{"formula": "AsBrCd3Cl2", "sg": "Pm", "case": "neutral v_{Cl} defect (2-fold site), 28-atom cell", "xc": "HSE06", "calculated maximum gap around the Fermi energy [eV]": 0.845, "calculated HOMO-LUMO gap [eV]": 0.792, "total spin moment per cell [μB]": 1, "maximum spin magnetic moment on a single atom [μB]": 0.146}
{"formula": "C7Ge3HfSi3", "sg": "Cm", "xc": "HSE06", "remark": "doubtful: it includes the strain energy of another functional's geometry", "E_mix (ref. HfSi6C7 and HfGe6C7, both Imm2) [meV atom⁻¹]": 2.784}
{"formula": "NbO5V", "sg": "P21/m", "case": "(010) slab, 9.2 Å film", "xc": "OFR2", "remark": "doubtful: it includes the strain energy of another functional's geometry", "γ_surf [J m⁻²]": 0.79}
{"formula": "BiSb3", "sg": "R-3m", "xc": "PBEsol", "remark": "doubtful: so small a gap may close between the k-points", "calculated band gap E_g [eV]": 0.07}
{"formula": "AuInSb", "sg": "F-43m", "case": "(110) slab, 7.1 Å film", "xc": "WC", "γ_surf [J m⁻²]": 0.54}
{"formula": "AlV7", "sg": "R-3m", "case": "Tl_{Al} defect, 1 in 4", "xc": "LDA", "remark": "doubtful: it includes the strain energy of another functional's geometry", "energy of substitution [eV]": 1.60}
{"formula": "Co2Ge2ScZn", "sg": "P-3m1", "xc": "MACE-MPA-0 (machine-learned potential)", "VRH shear modulus G [GPa]": 53.58, "isotropic Young's modulus in the Voigt–Reuss–Hill (VRH) scheme [GPa]": 138.7, "second-order elastic constant C11 [GPa]": 229.2, "second-order elastic constant C12 [GPa]": 90.18, "second-order elastic constant C13 [GPa]": 67.83, "second-order elastic constant C33 [GPa]": 139.4}
{"formula": "RhW", "sg": "P4/mmm", "case": "(101) slab, 11.2 Å film", "xc": "r2SCAN", "work function Φ [eV]": 5.17}
{"formula": "Ta2Zr", "sg": "P63/mmc", "case": "(10-10) slab, 4.8 Å film", "xc": "r2SCAN", "γ_surf [J m⁻²]": 2.08}
{"formula": "BaCa4Te2Se3", "sg": "Cm", "xc": "r2SCAN", "remark": "doubtful", "effective mass of electrons [m_0]": 0.40}
{"formula": "4H-ZnS", "sg": "P63mc", "case": "C substituting for S (site 1 of 2), 1 in 16", "xc": "PET-OMat-S (machine-learned potential)", "energy of substitution [eV]": 5.80}
{"formula": "NPdTi2", "sg": "P63/mmc", "case": "neutral v_{Ti} defect, 32-atom cell, from the pure elements", "xc": "PBEsol", "defect formation enthalpy ΔH_f [eV]": 3.26}